Calculated properties

With PBEsol+D3(BJ), we obtain for InAlSSe (space group Pm) an orientationally averaged effective hole mass (harmonic average) of 0.447 m_e. Calculations on Sr$_{2}$As$_{2}$O$_{2}$Te$_{3}$ (space group C2/m) with HSE06 hybrid DFT yield a calculated direct gap E$_{g}$,dir of 1.396 eV, a G$_{VRH}$ of 16.75 GPa, a Hill Young's modulus E$_{H}$ of 41.72 GPa, a Hill-averaged Poisson ratio of 0.245, a longitudinal wave speed c$_{L}$ in a polycrystal of 3.056 km s⁻¹ and a polycrystalline shear wave velocity of 1.775 km s⁻¹. With MEAM (force field), we obtain for Cu3Au-type Pt$_{3}$V (uniaxially strained by +1% along [111]) an E(ε) − E(0) of 1.185 meV per atom and an applied uniaxial stress (σ > 0 for tension) of 2.630 GPa. Calculations on ordered Hg$_{0.5}$Zn$_{0.5}$Se (space group I-42d) with PET-OMAD-S (machine-learned potential) yield a min. optical phonon freq. at Γ (imag. as negative) of 31.33 cm⁻¹, an isotropic average of the lattice thermal conductivity tensor at 300 K of 1.392 W/(m K), a lattice thermal conductivity κ$_{⊥}$ (normal to c) at 300 K of 1.395 W/(m K), a lattice thermal conductivity κ$_{L}$ along c at 300 K of 1.385 W/(m K) and an isotopically pure lattice thermal conductivity κ$_{pure}$ at 300 K, averaged over x, y and z of 1.399 W/(m K).